Formula & System & Theory & Remark & Si-Cl bond length in the transition state (breaking bond) [angstrom] & Absolute value of the transition-state imaginary frequency, frozen slab [cm⁻¹] & Transition-state net Bader charge of the adsorbate [e] & ZPE correction to Ea,fwd [eV] \\
\hline
SiCl4* → SiCl3* + Cl* on I-precovered, Si-terminated NbSi2(10-12) (5.2 I/nm²) & 1.53 nm² cell & rev-vdW-DF2 & the surface itself rearranges & 2.14 & 81 & -0.43 & -0.02 \\